{"formula": "hydroxylated (0001) slab of wurtzite ZnO (bridging OH: 5.6 nm⁻²)", "case": "F atom (bonded to Si; one of 4 alike) of intact adsorbed SiF4, surface coverage 0.92 nm⁻²", "xc": "r2SCAN ΔSCF on r2SCAN+rVV10 geometries", "remark": "not checked against measurements; the slab has an unscreened polarization field; a bond of the surface opens", "core-level F 1s binding-energy shift (relative to F bonded to Si in gaseous SiF4) [eV]": -4.56, "initial-state part of the F 1s shift (relative to F bonded to Si in gaseous SiF4) [eV]": -3.19, "final-state (screening) part of the F 1s shift (relative to F bonded to Si in gaseous SiF4) [eV]": -1.37}
{"formula": "bare, unpassivated (101) surface of the anatase polymorph of TiO₂", "case": "F atom (bonded to C, and to Ti of the surface) of intact adsorbed CHF3, surface coverage 0.86 nm⁻²", "xc": "PBEsol ΔSCF on r2SCAN+rVV10 geometries", "remark": "not checked against measurements", "core-level F 1s binding-energy shift (relative to F bonded to C in gaseous CHF3) [eV]": -1.28}
{"formula": "bare monoclinic ZrO2(-111)", "case": "F atom (in F4W; bonded to W, and to Zr of the surface; F-W 1.99 Å, F-surface Zr 2.26 Å) of the adsorbed product of the step WF5* → WF4* + F* (earlier: WF6 dissociates at its bond to F), coverage 0.75 per nm²", "xc": "HSE06 ΔSCF on r2SCAN+rVV10 geometries", "remark": "not checked against measurements; the product may have lower forms", "core-level F 1s binding-energy shift (relative to F bonded to W in gaseous WF6) [eV]": -2.71}
{"formula": "hydroxylated m-HfO₂(1̄11) slab with 2.3 singly coordinated and 2.3 bridge-bonded OH groups per nm² of surface", "case": "F atom (bonded to Ti; accepting an H bond from O; one of 2 alike) of intact adsorbed TiF4, surface coverage 0.76 nm⁻²", "xc": "r2SCAN ΔSCF on r2SCAN+rVV10 geometries", "remark": "not checked against measurements", "core-level F 1s binding-energy shift (relative to F bonded to Ti in gaseous TiF4) [eV]": -3.04, "initial-state part of the F 1s shift (relative to F bonded to Ti in gaseous TiF4) [eV]": -1.53, "final-state (screening) part of the F 1s shift (relative to F bonded to Ti in gaseous TiF4) [eV]": -1.51}
{"formula": "bare Cu(100) slab", "case": "F atom (bonded to 2 Cu of the surface; F-surface Cu 2.05 to 2.10 Å; one of 2 alike) of reacted SF6 (split into F3S (with no bond to the surface) and 3 × F (on Cu)), surface coverage 0.99 nm⁻²", "xc": "PBEsol ΔSCF on r2SCAN+rVV10 geometries", "remark": "not checked against measurements; other products may be lower", "core-level F 1s binding-energy shift (relative to F bonded to S in gaseous SF6, after adding the adsorbate-free surface's work function) [eV]": -6.48}
{"formula": "clean AlN(101̄0)", "case": "F atom (bonded to C; F-C 1.33 Å) of intact adsorbed octafluorocyclobutane, surface coverage 1.08 nm⁻²", "xc": "HSE06 ΔSCF on r2SCAN+rVV10 geometries", "remark": "not checked against measurements; less sure, as electrons probably drifted into a level that the hole pulls down", "core-level F 1s binding-energy shift (relative to F bonded to C in gaseous C4F8) [eV]": -0.43}
{"formula": "β-Si₃N₄(0001) surface with 6.0 NH₂ and 6.0 NH groups per nm²", "case": "F atom (bonded to Cl; accepting an H bond from N; one of 3 alike) of intact adsorbed ClF3, surface coverage 0.67 nm⁻²", "xc": "HSE06 ΔSCF on r2SCAN+rVV10 geometries", "remark": "not checked against measurements; at best metastable, as a reacted form is lower; less sure, as electrons probably drifted into a level that the hole pulls down", "core-level F 1s binding-energy shift (relative to F bonded to Cl in gaseous ClF3, a mean over 3 such atoms) [eV]": -5.21}
{"formula": "bare h-La₂O₃(0001)", "case": "F atom (bonded to 4 La of the surface) of reacted MoF6 (split into F5MoO (with O from the slab, on La) and F (on La)), surface coverage 0.83 nm⁻²", "xc": "PBEsol ΔSCF on r2SCAN+rVV10 geometries", "remark": "not checked against measurements; other products may be lower; a little less sure, as it converged slowly", "core-level F 1s binding-energy shift (relative to F bonded to Mo in gaseous MoF6) [eV]": -3.92}
{"formula": "(111)-oriented silicon with its outermost atoms capped 1:1 by CH₃", "case": "F atom (bonded to C of the surface) of reacted XeF2 (split into Xe (with no bond to the surface), CH3F (with CH3 from the slab, with no bond to the surface) and F (on Si)), surface coverage 0.87 nm⁻²", "xc": "PBEsol ΔSCF on r2SCAN+rVV10 geometries", "remark": "not checked against measurements; other products may be lower", "core-level F 1s binding-energy shift (relative to F bonded to Xe in gaseous XeF2) [eV]": -0.05}
{"formula": "HfZrO₄", "sg": "Pc", "case": "Y_Hf-F_O associate, polar orthorhombic phase, Hf and Zr in alternate (001) planes, charge -2, on the O site with 2 Zr at 2.04 to 2.16 Å and 1 Hf at 2.13 Å, atom: F with 2 Zr at 2.18 to 2.19 Å, 1 Y at 2.35 Å and 4 O at 2.51 to 2.66 Å, part of the defect", "xc": "HSE06 ΔSCF on r2SCAN geometries", "remark": "such values missed their lab check, which had only other elements", "core-level F 1s binding-energy shift (relative to F on O's site at charge +1) [eV]": -0.72}
{"formula": "bare Ru(0001) slab", "case": "F atom (bonded to C; F-C 1.35 Å; one of 2 alike) of intact adsorbed hexafluorobutadiene, surface coverage 0.99 nm⁻²", "xc": "RPBE ΔSCF on r2SCAN+rVV10 geometries", "remark": "not checked against measurements", "core-level F 1s binding-energy shift (relative to F bonded to C in gaseous C4F6, F-C 1.31 Å, after adding the adsorbate-free surface's work function) [eV]": -3.74}
{"formula": "pristine (010) facet of Pnma NiSi (smallest lattice constant b)", "case": "F atom (bonded to C; one of 6 alike) of intact adsorbed hexafluoroacetylacetone (enol), surface coverage 0.89 nm⁻²", "xc": "RPBE ΔSCF on r2SCAN+rVV10 geometries", "remark": "not checked against measurements; the thin slab distorts; the surface is metastable, as it has a lower form", "core-level F 1s binding-energy shift (relative to F bonded to C in gaseous Hhfac, a mean over 6 such atoms, after adding the adsorbate-free surface's work function) [eV]": -2.00}
{"formula": "bare α-Al2O3(0001)", "case": "F atom (bonded to Ta; one of 2 alike) of intact adsorbed TaF5, coverage 0.73 per nm²", "xc": "PBEsol ΔSCF on r2SCAN+rVV10 geometries", "remark": "not checked against measurements", "core-level F 1s binding-energy shift (relative to F bonded to Ta in gaseous TaF5, a mean over 5 such atoms) [eV]": -3.20}
{"formula": "dimer-reconstructed Si₀.₅Ge₀.₅(100) bearing OH on Si and H on Ge in all dimers, in an alternating left-right pattern along the row", "case": "F atom (bonded to Si of the surface; F-surface Si 1.63 Å) of reacted SF6 (split into F4S (with no bond to the surface) and 2 × F (on Si)), surface coverage 0.82 nm⁻²", "xc": "HSE06 ΔSCF on r2SCAN+rVV10 geometries", "remark": "not checked against measurements; one random arrangement of the alloy; other products may be lower", "core-level F 1s binding-energy shift (relative to F bonded to S in gaseous SF6) [eV]": -4.79}
{"formula": "CaF2", "sg": "Fm-3m", "case": "Y on Ca's site next to interstitial F, charge 0, atom: F with 1 Y at 2.37 Å, 8 F at 2.41 to 2.57 Å and 5 Ca at 2.64 to 2.82 Å, part of the defect", "xc": "r2SCAN ΔSCF", "remark": "such values missed their lab check, which had only other elements", "core-level F 1s binding-energy shift (relative to the perfect crystal) [eV]": -1.38, "initial-state part of the F 1s shift (relative to the perfect crystal) [eV]": -1.18, "final-state (screening) part of the F 1s shift (relative to the perfect crystal) [eV]": -0.20}